Simulation summary

Compound & Case & Method & Remark & Result \\
\hline
metathesis reaction TaI₅ + SiH₂Cl₂ → TaClI₄ + SiH₂ClI in the gas phase & - & ωB97X-D3(BJ) & - & Ta–Cl internuclear separation for the new bond in the first-listed product 2.31 Å; Mayer bond index for the Ta-Cl bond formed in the first product 1.17; Hirshfeld charge q(Ta) in the first product 0.38 e; Si-I distance (new bond, second product) 2.41 Å; MBO of the newly formed Si–I bond in product 2 1.18; charge on the silicon centre in the second product by Hirshfeld partitioning 0.30 e \\
gaseous TaCl(OH)⁻ & triplet, anion of: chloro(hydroxo)tantalum & ωB97X-D3(BJ) & a ground state's spin is unsure & r(Ta-Cl) 2.379 Å; r(Ta-O) 1.901 Å; Cl-Ta-O bond angle 180 degrees \\
TS of the protolysis TaCl₅(g) + CH₃CH(CH₃)OH(g) → Ta(CH₃CH(CH₃)O)Cl₄(g) + HCl(g) & S = 0 pathway & ωB97X-D3(BJ) & - & Ta-Cl distance (breaking bond) 2.71 Å; Ta-Cl Mayer bond order (breaking bond) 0.46; H-O distance (breaking bond) 1.39 Å; H-O Mayer bond order (breaking bond) 0.23; forming Ta–O bond length 1.98 Å; Mayer bond order of the incipient Ta···O bond 0.85 \\
intermediate in the gas-phase ligand-exchange reaction TaCl₅ + AlH(CH₃)₂ → TaHCl₄ + Al(CH₃)₂Cl & spin multiplicity 1, containing both the breaking and the forming bonds & ωB97X-D3(BJ) & - & tantalum–chlorine distance for the bond that the reaction cleaves 2.54 Å; tantalum-chlorine bond order from Mayer analysis for the bond that the reaction breaks 0.57; aluminum–hydrogen distance for the bond that the reaction cleaves 1.73 Å; aluminum-hydrogen bond order from Mayer analysis for the bond that the reaction breaks 0.34; tantalum–hydrogen distance for the bond that the reaction forms 1.88 Å; Mayer bond order (MBO) of the Ta–H bond created during the reaction 0.56 \\